DFT results

Compound & Space group & Method & Remark & Energy of mixing ΔE$_{mix}$ (reference states: CaCu$_{2}$O$_{2}$ and BaCu$_{2}$O$_{2}$, both in space group I41/amd) [meV/atom] \\
\hline
tetragonal ordered Ba$_{0.5}$Ca$_{0.5}$Cu$_{2}$O$_{2}$ & No. 119 & r2SCAN meta-GGA & doubtful: the cell and its end members may not have kept one structure & 29.03 \\